{"formula": "BiAgPd2", "sg": "Fm-3m", "xc": "r2SCAN", "wavelength (dip in reflectance) [nm]": 650, "reflectance (dip in reflectance) [%]": 38}
{"formula": "Al7Ga4Ca3", "sg": "C2/m", "xc": "r2SCAN", "wavelength (dip in reflectance) [nm]": 660, "reflectance (dip in reflectance) [%]": 61}
{"formula": "CuZrSc", "sg": "Fmmm", "xc": "r2SCAN", "wavelength (dip in reflectance) [nm]": 420, "reflectance (dip in reflectance) [%]": 50}
{"formula": "MgSc2NbN4", "sg": "P2/m", "xc": "r2SCAN", "wavelength (dip in reflectance) [nm]": 660, "reflectance (dip in reflectance) [%]": 15}